First-principles data

1. α-Na2Cr2O7 [P-1], Cl substituting for O (site 1 of 7), 1 in 28: r²SCAN cell spin magnetic moment 1 μB, maximum spin magnetic moment on a single atom 0.762 μB
2. CuTa2O6 [Imm2], copper-site gold, 1 in 4: r²SCAN (remark: doubtful) cell spin magnetic moment 2 μB
3. Ca3Sb2S4Te2 [R-3m], sulfur-site arsenic (next to 3 Ca and 3 Sb), 1 in 16: r2SCAN+D4 cell spin magnetic moment 1 μB, maximum spin magnetic moment on a single atom 0.200 μB
4. MgNiP2O7 [C2], As substituting for O (site 1 of 4), 1 in 21: WC cell spin magnetic moment 7 μB, maximum spin magnetic moment on a single atom 1.646 μB
5. BGe5N8 [P1], far pair: OFR2 (remark: doubtful: the moment doesn't fit the electron count, so bands are partly filled on this k-mesh) cell spin magnetic moment 1.5 μB, maximum spin magnetic moment on a single atom 0.426 μB
6. K2LiSb [Cmcm], lithium-site cobalt, 1 in 8: r2SCAN+rVV10 cell spin magnetic moment 2 μB, maximum spin magnetic moment on a single atom 1.959 μB
7. MgMnC2O6 [R-3], manganese-site iron, 1 in 4: PBEsol cell spin magnetic moment 19 μB, maximum spin magnetic moment on a single atom 4.335 μB
8. K2NiF4-type Ca2SiO4, calcium-site vanadium, 1 in 10: PBEsol cell spin magnetic moment 3 μB, maximum spin magnetic moment on a single atom 2.584 μB
9. rock-salt PbSe [Fm-3m], Ta substituting for Pb, 1 in 16: rev-vdW-DF2 (remark: doubtful: the moment doesn't fit the electron count, so bands are partly filled on this k-mesh) cell spin magnetic moment 2.005 μB, maximum spin magnetic moment on a single atom 0.989 μB
10. InGaAlP3 [Cc], neutral aluminum vacancy, 36-atom cell: PBEsol (remark: doubtful) cell spin magnetic moment 0.104 μB, maximum spin magnetic moment on a single atom 0.022 μB
11. MgLa2GeO6 [R-3], In substituting for Ge, 1 in 4: BLYP cell spin magnetic moment 0.999 μB, maximum spin magnetic moment on a single atom 0.061 μB
12. Mg2SiO4 [Fd-3m], silicon-site beryllium, 1 in 4: r2SCAN+rVV10 cell spin magnetic moment 2 μB, maximum spin magnetic moment on a single atom 0.364 μB
13. CaInCl3 [Cmcm], neutral chlorine vacancy (site 2 of 2), 30-atom cell: r2SCAN+rVV10 cell spin magnetic moment 1 μB, maximum spin magnetic moment on a single atom 0.143 μB
14. GeSi7 [P-4m2], neutral Ge vacancy, 64-atom cell: LDA (remark: doubtful) cell spin magnetic moment 0.243 μB, maximum spin magnetic moment on a single atom 0.034 μB
15. SnGe12Si3 [P3m1], neutral germanium vacancy (site 5 of 12), 64-atom cell: N12 (remark: doubtful) cell spin magnetic moment 0.213 μB, maximum spin magnetic moment on a single atom 0.036 μB
16. TlAlMo2O8 [P-3m1], neutral Mo vacancy, 36-atom cell: OFR2 cell spin magnetic moment 6 μB, maximum spin magnetic moment on a single atom 1.603 μB
17. Y2Co2Ga [C2/m], gallium-site germanium, 1 in 6: PBEsol (remark: doubtful) cell spin magnetic moment 3.628 μB
18. Zn2SeTe [P3m1], neutral zinc vacancy (site 6 of 8), 48-atom cell: r²SCAN (remark: doubtful) cell spin magnetic moment 0.222 μB, maximum spin magnetic moment on a single atom 0.042 μB
19. FeIr3 [P4/mmm], iron-site palladium, 1 in 8: r²SCAN (remark: doubtful) cell spin magnetic moment 4.196 μB
20. MnFePt2Ni4 [Pmm2], platinum-site lead (next to 4 Mn, 6 Ni and 2 Pt), 1 in 8: r2SCAN+rVV10 (remark: doubtful) cell spin magnetic moment 42.31 μB
21. Ba2LaRuO6 [R-3], neutral Ba vacancy, 30-atom cell: vdW-DF-cx (remark: not the ground state) cell spin magnetic moment 7 μB, maximum spin magnetic moment on a single atom 1.769 μB
22. Ga4Al3N7 [Cm], neutral Ga vacancy (site 4 of 4), 28-atom cell: r²SCAN cell spin magnetic moment 3 μB, maximum spin magnetic moment on a single atom 0.588 μB
23. Cs2GeAs2 [Ibam], S substituting for As, 1 in 12: PBEsol (remark: doubtful: the moment doesn't fit the electron count, so bands are partly filled on this k-mesh) cell spin magnetic moment 0.794 μB, maximum spin magnetic moment on a single atom 0.070 μB
24. NaGdS2 [R-3m], neutral interstitial sodium, 28-atom cell: HSE06 cell spin magnetic moment 50 μB, maximum spin magnetic moment on a single atom 6.921 μB
25. SrAgP [P6_3/mmc], phosphorus-site germanium, 1 in 8: PBEsol (remark: doubtful) cell spin magnetic moment 0.425 μB, maximum spin magnetic moment on a single atom 0.056 μB
26. Rb2CdNiF6 [Fm-3m], neutral rubidium vacancy, 30-atom cell: r2SCAN+rVV10 (remark: not the ground state; doubtful: the run may have ended in a false, metastable or unconverged electronic or spin state) cell spin magnetic moment 7 μB, maximum spin magnetic moment on a single atom 1.983 μB
27. In5P3S3 [Pm], indium-site lead (next to 1 P and 3 S), 1 in 15: r²SCAN cell spin magnetic moment 0.991 μB, maximum spin magnetic moment on a single atom 0.193 μB
28. hexagonal CdTe, cadmium-site cobalt, 1 in 18: HSE06 cell spin magnetic moment 3 μB, maximum spin magnetic moment on a single atom 2.505 μB
29. CuAu-type CuInS2, indium-site tellurium, 1 in 8: r²SCAN cell spin magnetic moment 1 μB, maximum spin magnetic moment on a single atom 0.224 μB
30. Y2ZnMnO6 [C2/m], neutral interstitial oxygen, 40-atom cell: MS-PBEl cell spin magnetic moment 14 μB, maximum spin magnetic moment on a single atom 2.737 μB
31. geikielite (MgTiO3) [R-3], Y substituting for Ti, 1 in 8: r2SCAN+rVV10 cell spin magnetic moment 1 μB, maximum spin magnetic moment on a single atom 0.120 μB
32. Y2ScN3 [Cmc2_1], scandium-site cadmium, 25% Cd: LDA (remark: doubtful) cell spin magnetic moment 0.001 μB, maximum spin magnetic moment on a single atom 0.000 μB